m-zirconium dioxide, Pd-on-Zr substitution, charge +1, spin 1/2, about C1 symmetry, nucleus: Zr with 7 O at 2.03 to 2.39 Å, 2.39 Å from the atom with the most spin by r²SCAN on HSE06 geometries (remark: hardly checked against measurements for such a metal; a lower, rearranged state exists; the isotropic part is numerically unsure by about 3 MHz; the isotropic part lacks core polarization; in a test radical the isotropic part was over 25% off the all-electron value) → isotropic component of the ⁹¹Zr hyperfine tensor 6.85 MHz
HZO [Pc], pair made of a F-on-O substitution and a Mg-on-Hf substitution, polar orthorhombic phase, Hf and Zr in alternate (001) planes, charge 0, spin 1/2, on the O site with 1 Hf and 2 Zr at a mean 2.11 Å, about C1 symmetry, nucleus: Zr with 7 O at 2.01 to 2.27 Å, 2.27 Å from the atom with the most spin by r²SCAN on HSE06 geometries (remark: this charge is never the stable one; the isotropic part is numerically unsure by about 3 MHz; the isotropic part lacks core polarization; in a test radical the isotropic part was over 25% off the all-electron value) → isotropic component of the ⁹¹Zr hyperfine tensor 7.72 MHz